First-principles data

KPt2S3 (R-3m) by DFT (r2SCAN) -> total magnetic moment per atom 0.00 μB/atom